Computed values

MoCl4* dissociation to MoCl3* + Cl* on Cl/Mo(321) with an initial coverage of 7.2 Cl atoms/nm² (1.11 nm² cell) was studied in rev-vdW-DF2 (remark: this method missed its lab check on clean surfaces' barriers; the saddle has no imaginary mode on a rigid slab; the layer rearranges into a higher form than its reference, and a lower one may exist; the saddle is mainly another motion than the bond's breaking), where its energy of the transition state relative to the gas-phase reactant equals -3.30 eV and its energy of the transition state less that on the clean surface, both relative to the gas equals 2.60 eV.